First-principles data

According to PET-OMat-S (machine-learned potential), the (1 0 0) face of intermetallic NbW2Mo4 (Fmmm, orthorhombic) (slab thickness = 7.9 Å) has an E_surf of 3.32 J m⁻².
At the DFT-PBEsol level, the (1 0 0) face of intermetallic WMoCr (P4/nmm, tetragonal) (slab thickness = 4.6 Å) (remark: doubtful) shows an electronic density of states near the Fermi level (within about 0.2 eV) of 1.169 states/eV per atom.
At the PBEsol+DMFT level, Cu substituting for Fe in Na6FeS4 (P63mc) (1 in 4) shows a largest long-lived d-shell local moment in the paramagnetic state of 3.364 μ_B and a largest instantaneous d-shell magnetic moment of 3.433 μ_B.
According to SCAN0, Ca substituting for K (site 1 of 2) in K2BaSnI6 (R3) (1 in 6) (remark: doubtful) has a computed largest spacing between adjacent energy levels near the Fermi level of 2.687 eV.
At the DFT-PBEsol level, the (11-20) surface of Rh3Zn2Sb (P-3m1) (8.7 Å film) shows an E_surf of 1.38 J m⁻².
At the HISS level, the point defect Ag_Au in strontium calcium gold silicide SrCaAuSi3 (Fmmm, orthorhombic) (substituted fraction x = 1/4) shows an electronic density of states near the Fermi level (within about 0.4 eV) of 0.126 states/eV per atom.
At the DFT-r2SCAN level, Re substituting for Si (4-fold site) in BaSi4O9 (P-6c2) (1 in 8) shows a computed occupied-unoccupied gap of 1.330 eV.
According to DFT-r2SCAN, BaS4Se2Ta2 (Cm, monoclinic) has a conduction-band effective mass of 1.07 m0.
At the DFT-HSE06 level, the point defect C_O in GeMg2O4 (Fd-3m, cubic) (substituted fraction x = 1/32) (remark: doubtful: two programs disagree under PBEsol) shows a largest on-site spin moment of 1.079 μ_B.
According to SevenNet-0 (machine-learned potential), intermetallic Rh4Co (I4/m, tetragonal) has a stiffness matrix element C44 of 105.8 GPa, a VRH Poisson's ratio of 0.377, a polycrystalline longitudinal sound velocity of 5.424 km s⁻¹, a polycrystalline shear wave velocity of 2.411 km s⁻¹ and a θD from elastic constants of 339.0 K.
At the mBEEF level, the lutetium scandium iridium oxide Lu4Sc2IrO12 (P1, triclinic) shows a net spin moment of 0.16 μ_B/atom.
At the DFT-PBEsol level, the hafnium zirconium silicide Hf5ZrSi3 (Amm2, orthorhombic) shows a K0 of 145 GPa.
According to AM05, cubic double perovskite AlNbO6Sr2 has a computed largest spacing between adjacent energy levels near the Fermi level of 2.931 eV and a computed occupied-unoccupied gap of 2.931 eV.
At the HISS level, the (0 0 1) face of vanadium titanium oxide V2TiO5 (Cmcm, orthorhombic) (slab thickness = 14.6 Å) (remark: doubtful: the result may have an error that comes from the set-up or the analysis) shows a largest on-site spin moment of 1.650 μ_B.
According to HSEsol, a sheet of lithium hafnium bromide Li2HfBr6 (P-31m, trigonal) (thickness 1 layer) has an EA of 3.64 eV.
At the DFT (LDA) level, the neutral point defect Ca_Al in calcium aluminum fluoride CaAlF6 (Fm-3m, cubic) (32-atom simulation cell) shows an electronic density of states near the Fermi level (within about 0.4 eV) of 1.231 states/eV per atom.
According to DFT-PBEsol, the neutral point defect v_Ge (site 2 of 2) in GePt2SiTi2 (R3m, rhombohedral) (48-atom simulation cell) (remark: doubtful) has a total spin moment ms of the cell of 0.200 μ_B and a largest on-site spin moment of 0.036 μ_B.
At the MACE-MPA-0 (machine-learned potential) level, intermetallic Co2InAg3Cu4 (Amm2, orthorhombic) shows a formation energy of 0.15 eV/atom.
At the DFT-PBEsol level, the point defect Lu_Ag in chalcopyrite AgAlTe2 (substituted fraction x = 1/10) shows a cell length a of 6.324 Å, a lattice parameter c of 12.19 Å, an avg. dopant–NN distance (4 neighbors) of 2.876 Å and a relative variation of the volume per atom of 2.028 %.
At the PBEsol+DMFT level, the iron ruthenium silver oxide FeRuAg2O8 (I-4, tetragonal) shows a largest long-lived d-shell local moment in the paramagnetic state of 1.074 μ_B and a largest instantaneous d-shell magnetic moment of 1.996 μ_B.
At the SCAN level, Si substituting for C in Hf2Ti2CN3 (P4/mmm) (1 in 4) (remark: doubtful: it includes the strain energy of another functional's geometry) shows a substitution energy of 4.02 eV.
At the PBEsol+DMFT level, intermetallic Lu3NiGa2In3 (P-62m, hexagonal) shows a largest long-lived d-shell local moment in the paramagnetic state of 0.028 μ_B, a largest instantaneous d-shell magnetic moment of 0.990 μ_B and a m*/m_band of 1.033.
At the BLYP level, the (0 0 1) face of AsIrTe (P213, cubic) (slab thickness = 12.3 Å) shows a computed Eg (direct) of 0.450 eV.
At the r2SCAN+D3(BJ) level, a sheet of gallium sulfide GaS (C2/m, monoclinic) (2L) shows a cleaving energy of 0.29 J m⁻².